When lithium on the yttrium site in rhombohedral yttrium oxide fluoride is calculated with DFT (r2SCAN) (remark: this charge state isn't settled), the net atomic charge of Li from Bader analysis, defect charge state +3 is 0.92 e, the net atomic charge of Li from Bader analysis, defect charge state +2 is 0.91 e and the net atomic charge of Li from Bader analysis, defect charge state +1 is 0.92 e.